First-principles data

When a (110)-oriented stannite-type silver zinc tin sulfide surface is calculated with r2SCAN, the surface energy γ is 0.47 J/m². We ran r2SCAN+rVV10 on the (110) surface of La3AsO in Pm-3m (remark: perhaps lowered by a distortion) and found that its surface energy γ is 0.79 J/m².